Simulation summary

Zr2BaSi2O [Pmmn, orthorhombic]
functional: r2SCAN
energy of formation: -1.48 eV/atom

Be4As2O [R-3]
functional: HSE06
theoretical band gap: 2.38 eV

CsFeTi2O6 [Immm]
functional: r2SCAN+U
net moment: 0.00 μB/atom

Cu8Ca7BaN8 [I-4m2, tetragonal]
functional: HSE06
theoretical band gap: 1.15 eV